## amorphous SiO2 with 4.1 Si-CH3 per nm², C atom (in a molecule with no bond to the surface; bonded to 2 H, O and C; one of 3 alike) of intact adsorbed (3-aminopropyl)triethoxysilane, coverage 0.69 per nm²
r2SCAN ΔSCF on r2SCAN+rVV10 geometries results
remark: not checked against measurements; one small patch, and a learned potential made the glass
core-level C 1s binding-energy shift (relative to C bonded to 2 H, O and C in gaseous APTES): -0.30 eV
initial-state part of the C 1s shift (relative to C bonded to 2 H, O and C in gaseous APTES): 0.24 eV

## aqueous-phase Al–O bond scission by HF2⁻ in the aluminum silicate model cluster [Al(OH)3-OSi(OH)3]⁻, 3 added explicit waters, c(etchant) = 1 mol/L, via initial addition of the new group to the metal
PBE0-D3(BJ)/SMD//B3LYP-D4 results
remark: this method missed its lab check; continuum solvation is poor at so high a charge; includes the metal's uptake of water; the metal may hold too few waters; forms with a further bridge, which can be much lower, were left out
free energy of TS1 (Al–F formation with H transfer) relative to the isolated reactants at 25 °C: 30.8 kJ/mol
ΔG(separated reactants → transition state 2) for forming the Al–F bond at 25 °C: -9.0 kJ/mol

## solid V(C11H21Si2)2 (C11H21Si2 has SMILES C[Si](C)(C)c1cc[c-]([Si](C)(C)C)c1), molecular solid, space group: C2/c, formula units per primitive cell: 2
r2SCAN+rVV10//rev-vdW-DF2 results
remark: the same calculation in rev-vdW-DF2 missed its lab check on differences between like compounds; melting and decomposition are ignored
log10 of the 25 °C saturation vapor pressure in Pa: -4.2
log10 of the 100 °C saturation vapor pressure in Pa: 0.3
log10 of the 150 °C saturation vapor pressure in Pa: 2.4
log10 of the 200 °C saturation vapor pressure in Pa: 4.1
sublimation point at 1 Torr: 416 K

## CH2OH adsorbed on the (0001) surface of ruthenium precovered with 0.6 p-cymene per nm², 1.59 nm² cell, cymene: p-cymene
r2SCAN+rVV10//rev-vdW-DF2 results
remark: the same calculation in rev-vdW-DF2 missed its lab check on clean surfaces
E_form (ref. CH4(g), H2O(g), H2(g)): 0.78 eV

## InMe3 adsorbed on GaN(0001), with three F for every four top Ga atoms, coverage 0.95 per nm², reacted: split into InC2H6 (on F and Ga) and CH3 (on Ga), 1 In-C bond opened
r2SCAN+rVV10 results
remark: the slab has an unscreened polarization field
Bader charge of the adsorbate, summed over its original atoms: 0.72 e
ΔE_vac on adsorption: -1.28 eV

## initially bare tetragonal SrTiO3(001), SrO-ended, after adsorbing 7.4 HF per nm², reaction HF(g) → HF(surface, split or whole), 1.21 nm² cell
r2SCAN+rVV10 results
remark: not checked against measurements; a rebuilt layer, which a real surface needn't reach
average reaction energy from zero to this coverage: -1.90 eV
incremental reaction energy, averaged from 5.0 per nm² up to this coverage: -1.65 eV

## gaseous Co(CH3NC(CH2)NCH3)(Me-amd), Me-amd: N,N'-dimethylacetamidinate
PBE0-D3(BJ)//ωB97X-D3(BJ) results
remark: a ground state's spin is unsure
energy of the triplet relative to the quintet: -10.9 kJ/mol

## thermal ALD ZrAl3 grown on Al-terminated (110) D0₂₃ ZrAl3 with ZrBr4, Al(CH3)3 and H2 dosed in that order, doses: 10 Pa for 2 s then 100 Pa for 10 s then 100 Pa for 10 s, with 5 s purges
a mean-field microkinetic model on optB88-vdW//rev-vdW-DF2 (worse than guessing on published processes) results
remark: this model missed its lab check; saturation is unsure, as dense layers rebuild the surface; no growth of ZrAl3, with solid C favoured; that may be false, as this functional puts deposition too far uphill
net growth per cycle (GPC) of Al at 300 °C: 0.00 atoms/nm²
net growth per cycle (GPC) of Zr at 300 °C: 0.00 atoms/nm²

## rutile SnO2 (P42/mnm), Sb on Sn's site next to Zn on Sn's site, charge 0, spin 1/2, about Cs symmetry, nucleus: Sb with 6 O at 1.94 to 2.03 Å, part of the defect, 4.99 Å from the atom with the most spin
r2SCAN on HSE06 geometries results
¹²¹Sb nuclear quadrupole coupling constant: -63.9 MHz
atomic spin population (Voronoi partitioning): 0.000 electrons

## bare amorphous Al2O3, recoil ejection of Al from the surface, kick along the outward normal to the Al atom, which has 4 Al-O bonds to the surface and lies 1.23 Å below the highest atom, 1.11 nm² cell at 0 K
r2SCAN molecular dynamics results
remark: not checked against measurements; it probably comes clear as an ion, and the cost of making it neutral is counted; a learned potential made the glass
estimated residual outward kinetic energy of Al after escape, for a recoil energy of 19.55 eV: 0.63 eV

## zinc-blende GaP (F-43m), N on P's site next to a vacancy of P, charge +1, atom: P with 4 Ga at 2.34 to 2.40 Å, 3.8 Å from the defect
HSE06 ΔSCF on r2SCAN geometries results
remark: such values missed their lab check, which had only other elements; one k-point can split like atoms by about 0.3 eV
binding-energy shift of the P 2p photoemission peak from its position in the defect-free material: 0.49 eV

## dissociation of adsorbed SiH2Cl2 into SiH2Cl* and Cl* on the Co/Si-terminated (100) surface of CoSi at an EtCp precoverage of 1.9 nm⁻², slab cell with a surface area of 1.56 nm²
rev-vdW-DF2 results
remark: this method missed its lab check on clean surfaces' barriers; the barrier may be too high, as the path starts above the reactants' lowest state
reverse reaction barrier with respect to separately adsorbed products: 0.77 eV
energy of the activated complex relative to the reactant in the gas phase: -1.10 eV

## monoclinic HfO2, Si_Hf-Si_Hf associate, overall spin moment 0 μB when the defect charge is 0, 1 μB when it is -1
HSE06 hybrid DFT results
remark: one charge is never the lowest (negative U); such values missed their lab check
Franck–Condon relaxation energy in charge state 0 after a vertical transition from charge state -1: 2.49 eV

## amorphous In-Ga oxide (In:Ga = 1:2), In atom (bonded to 5 O; to 6 O without the defect; 3.90 Å from the defect) at interstitial H (charge -1; as H on metal; nearest metals Ga at 1.5 Å, Ga at 2.8 Å, Ga at 3.0 Å, Ga at 3.3 Å and In at 3.4 Å)
HSE06 on r2SCAN geometries results
remark: such values missed their lab check, which had only other elements; a learned potential made the glass; usually not the lowest form at this charge
¹¹⁵In quadrupole coupling C_Q (eQV_zz/h): 314 MHz

## orthorhombic TiSi2 (Cmcm), Zn diffusion via vacancies, Si-site substitution plus Si vacancy, a < c < b cell convention
r2SCAN meta-GGA results
Bader charge on Zn at the saddle point: -0.11 e
local magnetic moment on Zn in the transition state: 0 Bohr magnetons
transition-state relaxation volume: -3.5 Å³
shortest Zn–Si separation in the transition-state geometry: 2.47 Å
shortest Zn–Ti separation in the transition-state geometry: 2.71 Å

## interstitial Ga in amorphous Ga2O3, q = +1, EF = Eg/2 above the VBM, average of the lowest-energy sites of all cells
r2SCAN meta-GGA results
remark: not checked against measurements; a learned potential made the glass; charge or spin leaves the guest in some cells
solution energy with respect to elemental bulk Ga: -1.36 eV
insertion energy relative to an isolated Ga atom: -4.20 eV

## one Cl atom on suspended single-layer 1H-MoS2 with one upper-face S replaced by O, final site for approach from above
rev-vdW-DF2 on r2SCAN+rVV10 geometries results
M_tot (spin): 1 Bohr magnetons

## gaseous Sb(OH)(OiPr)2, name: hydroxodiisopropoxoantimony
G0W0@ωB97X-D3(BJ)//ωB97X-D3(BJ) results
remark: not checked against measurements
IE of occupied level 20, numbered from the top with degenerate levels merged: 22.5 eV
IE of occupied level 21, numbered from the top with degenerate levels merged: 24.5 eV
IE of occupied level 22, numbered from the top with degenerate levels merged: 30.1 eV
IE of occupied level 23, numbered from the top with degenerate levels merged: 30.8 eV

## gas-phase protonolysis TS for B(CH3)3 + PH3 → CH3B(CH3)PH2 + CH4, reaction path with spin multiplicity 1
ωB97X-D3(BJ) results
interatomic distance R(B-C) of the cleaving bond: 1.77 Å
MBO(B–C) for the breaking bond: 0.76
interatomic distance R(H-P) of the cleaving bond: 1.77 Å
MBO(H–P) for the breaking bond: 0.38
B···P separation in the nascent bond: 2.09 Å
B–P Mayer bond order (forming bond): 0.71

## interstitial O near SiO2 on Si-strained Si0.5Ge0.5(001), Si0.5Ge0.5 side of interface 2, 0.8 Å in, coordinated by 2 Si when charged 0 and by 2 Si when charged -2
HSE06 hybrid DFT results
remark: one site in one model; its rebonding leaves an atom further out short of a bond; its depth differs with its charge
net spin magnetic moment in charge state -1: 1 Bohr magnetons
shortest bond length of the O atom, to Si, charge state -1: 1.649 Å
IAO charge on the oxygen atom (q = -1): -0.94 e
peak single-atom spin from Hirshfeld population analysis, on Ge, in the -1 charge state: 0.26 Bohr magnetons

## reaction TaCp(CO)3* → TaCp(CO)2* + CO* on N-terminated ε-TaN(10-11)
harmonic transition-state theory on r2SCAN+rVV10//rev-vdW-DF2 results
remark: the same calculation in rev-vdW-DF2 missed its lab check on barriers; the saddle has no imaginary mode on a rigid slab; an earlier saddle may be higher
log10(k1/s⁻¹), forward step, T = 200 °C: 8.9
log10(k1/s⁻¹), forward step, T = 300 °C: 9.6
log10(k1/s⁻¹), forward step, T = 400 °C: 10.2

## diamond cubic Si (Fd-3m), Au on Si's site next to Ge on Si's site, charge +1, spin 1, about Cs symmetry, nucleus: Si with 3 Si at 2.34 to 2.37 Å and 1 Au at 2.43 Å, 2.43 Å from the atom with the most spin, mean of 2 alike
HSE06 hybrid DFT results
remark: the ground state is unsure; the isotropic part lacks core polarization
eigenvalue of A(²⁹Si) closest to zero: -21.5 MHz
²⁹Si A-tensor principal component of second-largest magnitude: -22.2 MHz
silicon-29 hyperfine interaction along the principal axis of strongest coupling: -66.9 MHz

## the aqueous cleavage of the Si-N bond of Si(NHSiH3)3-NH2 (a cluster model of silicon nitride) by H2SO4, 3 further explicit waters, etchant at 1 mol/L, its parts already together, an alternative to the lowest path found, associative path
ωB97M-V/SMD//B3LYP-D4 results
remark: this method missed its lab check; rough, as a constrained structure stands in for a saddle; ωB97M-V's Si-N barriers are far below those from measured etch rates
overall free-energy barrier ΔG‡ (25 °C, largest climb from the reactants or any earlier minimum): 72.9 kJ/mol

## gas-phase abstraction pathway from TaBr5 + GeH3 to TaBr4 + GeH3Br
r2SCAN-D4 on a saddle from the learned potential OrbMol-v2 results
remark: not checked against measurements; DFT didn't confirm this saddle; strong spin-orbit coupling is left out
TS electronic energy relative to isolated reactants (doublet surface): -51.4 kJ/mol

## ligand-exchange pathway from RhCl3 + In(CH3)3 to Rh(CH3)Cl2 + In(CH3)2Cl in the gas phase
PBE0-D3(BJ)//ωB97X-D3(BJ) results
remark: not checked against measurements; a ground state's spin is unsure; part of the path wasn't followed, so the barrier may be higher
ΔH‡ (298 K, singlet, vs. separated reactants): -133.0 kJ/mol

## polar orthorhombic (Pca21) ZrO2 with Sn on 6.25% of the cation sites, (111) film with εxx = εyy = +2% in the film plane, one Zr30Sn2O64 SQS supercell, all polar units switched together via the tetragonal phase
DFT-LDA results
remark: not checked against measurements
ferroelectric switching barrier: 29.3 meV per formula unit
energy offset of the reversed-polarization state from the starting state, without dopant migration: 5.3 meV per formula unit
Ps = ΔP/2 along the c axis: 48.6 μC/cm²

## bare rutile TiO2(110), ordered monolayer of the phosphonic acid C4H11O3P (R-PO(OH)2 → RPO3H* + H*, R = butyl, H* on a surface anion), 2.61 molecules per nm², 1 per cell
optB88-vdW on rev-vdW-DF2 geometries results
remark: this kind of calculation missed its lab check; sensitive to the slab's thickness; such changes were mostly too negative
ΔWF upon coating (vacuum-level offset, band bending not included): -1.19 eV

## a-InGaZnO (In:Ga:Zn = 1:3:2), O atom (bonded to 1 Ga and 2 Zn; 3.90 Å from the defect) at an O vacancy (charge +2; the missing O was bonded to 2 Ga and 1 Zn; nearest metals Ga at 1.9 Å, Zn at 2.6 Å, Ga at 2.6 Å, Ga at 3.3 Å and Zn at 3.4 Å)
HSE06 on r2SCAN geometries results
remark: such values missed their lab check; a learned potential made the glass
¹⁷O C_Q: -3.02 MHz

## Cl_i in a-InGaZnO4 (quench rate 270 K/ps)
HISS results
remark: a learned potential made the glass; not checked against measurements; a lower hop is often missed; one hop doesn't show how mobile it is
spread (standard deviation) across sites of the lowest one-hop diffusion barrier of Cl, charge -1: 0.58 eV

## •Ga≡N3 defect near the interface of Si3N4 on polar-face Al0.25Ga0.75N, 0.6 Å into the Al0.25Ga0.75N from interface 1, the metal face, (0001), of Al0.25Ga0.75N against Si3N4, total charge 0, reaction: Ga-H → bare Ga + H on a nearby anion
RPBE results
remark: one path at one site in one model; a route with other bond changes is lower; the products have a lower arrangement; not checked against measurements
backward barrier: 1.00 eV

## isolated gold adatom on the (110) surface of tungsten subjected to 1.5% tensile biaxial strain
DFT (PBEsol) results
remark: not checked against measurements
adatom migration barrier for hopping in the most favorable direction: 0.264 eV

## MoBr4* → MoBr3* + Br* on Mo(110) already carrying 10.7 × 10¹⁴ O adatoms/cm², slab cell with a surface area of 1.12 nm²
rev-vdW-DF2 results
remark: this method missed its lab check on clean surfaces' barriers; the layer has a lower arrangement that the search missed; the layer rearranges into a higher form than its reference, and a lower one may exist; the clean surface's value is doubtful
transition-state energy relative to that on the clean surface, both referenced to the gas phase: 3.30 eV